Computed values

According to r2SCAN ΔSCF on r2SCAN+rVV10 geometries, a surface Ge atom (bonded to H and 2 Ge, and to F of the adsorbate; level with the adsorbate-free surface's top heavy atom) beside reacted NF3 (split into F2N (on Ge) and F (on Ge)) on Ge(100)-(2×1) with two H atoms per dimer, one at each end (coverage 0.78 × 10¹⁴ cm⁻²) (remark: a 3p hole stands in for the 3d one; other products may be lower) has a core-level Ge 3d5/2 binding energy (from the vacuum level of the adsorbate-free surface, calibrated to one measured line) of 34.63 eV, a core-level Ge 3d5/2 binding-energy shift (relative to the substrate's own line) of 0.98 eV, an initial-state part of the Ge 3d5/2 shift (relative to the substrate's own line) of 0.43 eV and a final-state (screening) part of the Ge 3d5/2 shift (relative to the substrate's own line) of 0.55 eV.